{"formula": "AlIn₂GaP₃As", "sg": "P1", "xc": "r2SCAN meta-GGA", "excess enthalpy over a mechanical mixture of Cm In₃GaP₃As and Cm Al₃GaP₃As [meV atom⁻¹]": 8.473}